Simulation summary

* lanthanum stannate pyrochlore, K_La center, 1 out of 8: r2SCAN meta-GGA lattice constant a 10.76 Å, mean distance from the doped site to its 8 nearest neighbours 2.720 Å, change in volume per atom 0.878 %
* titanium trisulphide (TiS3) [P21/m], Zr_Ti center, 1 out of 8: BEEF-vdW substitution energy -0.9 eV
* Ti2Se5S [Pm]: rev-vdW-DF2 formation energy -0.9 eV/atom
* InAu3Sn [Pmmn]: GAM (remark: doubtful: it includes the strain energy of another functional's geometry) formation energy 0.1 eV/atom
* vacancy-ordered double perovskite cesium hexabromostannate(IV) [Fm-3m]: GGA-PBEsol volume 35 Å³/atom
* PtSiSb [Pbca], neutral Pt_Sb center, periodic cell with 24 atoms: HSE06 hybrid DFT calculated gap between filled and empty levels 0.000 eV
* NiV2Se6 [C2/m]: r2SCAN+D3(BJ) formation energy -0.6 eV/atom
* HfZrNb2Si2 [I4mm], Bi substituting for Si (next to 4 Hf, 4 Nb and 1 Zr), 1 in 10: r2SCAN+SOC density of states within about 0.4 eV of the Fermi level 0.436 states/eV per atom
* BaMoO3 [P63/mmc], Bi_Mo center, 1 out of 8: HISS density of states within about 0.4 eV of the Fermi level 0.220 states/eV per atom
* VNi4Al [C2/m]: HSE06 hybrid DFT calculated band gap 0.0 eV
* CsRbAgSb [P21/m], K substituting for Rb, 1 in 8: HSE06 hybrid DFT calculated widest gap near the Fermi level 1.735 eV, calculated gap between filled and empty levels 1.735 eV
* Y2Pt4Al3Ge [P-4m2], neutral V_Y center, periodic cell with 30 atoms: GGA-PBEsol density of states within about 0.4 eV of the Fermi level 0.468 states/eV per atom
* caesium hexafluoroosmate(V) (CsOsF6) [R-3m]: r2SCAN meta-GGA onset of strong absorption (10 per μm) 4.765 eV, reflectance at 589 nm 6.199 %, refractive index at 589 nm 1.663, extinction coefficient at 589 nm 0.000, extinction coefficient at 193 nm 0.037
* InGaTe3 [C2], (100) slab, slab thickness = 12.8 Å: r2SCAN meta-GGA ionization energy 4.8 eV
* tetragonal CsAgCl2, (100) slab, slab thickness = 12.4 Å: r2SCAN+D4 ionization energy 5.4 eV
* chromium disilicide (CrSi2) [Fddd], (001) slab, slab thickness = 10.5 Å: HSE06 hybrid DFT (remark: doubtful) work function 3.9 eV; vs measured: CrSi2 (P6222): work function 3.9 eV (approximate mid-value of reported values)